Calculated properties

With r²SCAN, we obtain for CaGa$_2$Ir$_2$ (P4/mbm) a density of states within about 0.2 eV of the Fermi level of 0.265 states/eV per atom.

With r²SCAN+rVV10, we obtain for AgFePd$_2$ (P4/mmm) (remark: doubtful: it relaxed to a cell whose proportions differ from the given one's by over 8%) a density of states within about 0.2 eV of the Fermi level of 0.411 states/eV per atom, a mean Fermi velocity of 5.549 10⁵ m/s, a spin polarisation near the Fermi level of -46.36 % and a largest spin moment on one atom of 3.400 μB.

With HSE06, we obtain for CuGaNiTi (F$\bar{4}$3m) a density of states within about 0.2 eV of the Fermi level of 0.273 states/eV per atom and a mean Fermi velocity of 4.852 10⁵ m/s.

With BLYP, we obtain for AlPd$_2$Y (P6$_3$/mmc) (-1% biaxial strain in the (0001) plane) a density of states within about 0.2 eV of the Fermi level of 0.570 states/eV per atom, an energy relative to the unstrained cell of 1.910 meV/atom and a mean in-plane stress, positive in tension of -1.484 GPa.

With LDA, we obtain for AlLaO (P4/nmm) (-1% biaxial strain in the (001) plane) a density of states within about 0.2 eV of the Fermi level of 0.575 states/eV per atom.

Calculations on tetragonal Mo$_2$N with PBEsol yield a density of states within about 0.2 eV of the Fermi level of 0.690 states/eV per atom.

Calculations on As$_2$Ga$_3$P (P$\bar{3}$m1) with r²SCAN+D3(BJ) yield a density of states within about 0.2 eV of the Fermi level of 0.438 states/eV per atom.

Calculations on Ba2ZnGa (Imm2) with PBEsol (remark: doubtful) yield a density of states within about 0.2 eV of the Fermi level of 0.716 states/eV per atom.